First-principles data

BEEF-vdW gives As1 K4 Na2 P1 (space group No. 187) a formation energy of -0.33 eV per atom. r²SCAN predicts that C1 Mo1 Ru1 V1 (space group No. 164) has a formation energy of -0.22 eV per atom. SevenNet-l3i5 (machine-learned potential) gives Sc4C3 (space group I-43d) a formation energy of -0.54 eV per atom. MS-PBEl gives As1 Ba4 I1 Te2 (space group No. 139) a formation energy of -1.73 eV per atom. PET-OMat-S (machine-learned potential) gives Al1 Pd3 (space group No. 221) a formation energy of -0.62 eV per atom. LDA predicts that As3 Bi1 Cd2 Sn2 (space group No. 5) (remark: doubtful: it includes the strain energy of another functional's geometry) has a formation energy of -0.01 eV per atom. GGA-PBEsol predicts that Ca2La4CoNi3 (space group Cm) has a formation energy of -0.17 eV per atom. HSE predicts that As1 Au1 K2 (space group No. 63) (remark: doubtful: it includes the strain energy of another functional's geometry) has a formation energy of -0.56 eV per atom. r2SCAN+rVV10 gives F8 Mg1 Nb1 O2 V1 (space group No. 8) a formation energy of -3.25 eV per atom. LDA gives KInO2 (space group P63/mmc) a formation energy of -1.85 eV per atom. r²SCAN gives CaGeO2S (space group P4mm) a formation energy of -2.02 eV per atom. PET-OMat-S (machine-learned potential) predicts that Al2 Cu1 Ti1 (space group No. 119) has a formation energy of -0.24 eV per atom. revTPSS predicts that Ga1 Ru3 Ti2 (space group No. 123) has a formation energy of -0.69 eV per atom. r²SCAN predicts that Ti3Pb (space group Cmcm) has a formation energy of -0.13 eV per atom. HSE predicts that Al2 Ni1 Pd1 Ta2 (space group No. 12) has a formation energy of -0.51 eV per atom. GGA-PBEsol gives Ag2 Al3 Cu2 Pt1 (space group No. 35) a formation energy of -0.22 eV per atom. PET-MAD-S 1.6 (machine-learned potential) gives Ge1 Pd1 Zr1 (space group No. 186) a formation energy of -0.86 eV per atom. AM05 gives Ga2 In1 N3 (space group No. 44) a formation energy of -0.45 eV per atom. SevenNet-0 (machine-learned potential) gives S4 Sn3 Sr1 (space group No. 166) a formation energy of -0.82 eV per atom. AM05 gives Al1 Pd7 (space group No. 225) a formation energy of -0.33 eV per atom. r2SCAN+SOC predicts that Au3 Ca1 Mg2 (space group No. 123) has a formation energy of -0.68 eV per atom. LDA predicts that Al1 Mg1 Sr1 (space group No. 129) has a formation energy of -0.20 eV per atom. GGA-PBEsol predicts that AgAuSn (space group I4mm) has a formation energy of -0.09 eV per atom. GGA-PBEsol gives ZrTa2Ru3 (space group P4/mmm) a formation energy of -0.40 eV per atom. SevenNet-l3i5 (machine-learned potential) gives Ge1 Li2 S1 Se3 Sn1 (space group No. 8) a formation energy of -0.71 eV per atom. r²SCAN gives Cd1 Ge1 Rb2 S4 (space group No. 82) a formation energy of -1.03 eV per atom. HSE predicts that Mg1 Pd1 Zn2 (space group No. 139) has a formation energy of -0.50 eV per atom. GGA-PBEsol gives cubic CaIn2S4 a formation energy of -1.00 eV per atom. HSE gives Ca10MgCd (space group I4/mmm) a formation energy of -0.06 eV per atom. r²SCAN gives Sc2InAl3N6 (space group P-3m1) a formation energy of -1.37 eV per atom. LDA gives InGaAl2Sb4 (space group P-4m2) (remark: doubtful: it includes the strain energy of another functional's geometry) a formation energy of -0.11 eV per atom. AM05 gives Cr1 Cu3 (space group No. 225) (remark: not the ground state) a formation energy of 0.31 eV per atom.